formula & space group & system & functional & result \\
\hline
Ti2Ge3Si & C2221 & (130) surface, ending in Ti2Ge3Si over Ti2Ge3Si & r2SCAN & surface energy γ 1.49 J/m2 \\
Te (tellurium) & R$\bar{3}$ & tellurium interstitial, defect formation energy minimized over growth conditions & r2SCAN+rVV10 with HSE06 band edges & formation energy at the VBM for charge state 0 1.22 eV; formation energy at the VBM for charge state -2 2.39 eV \\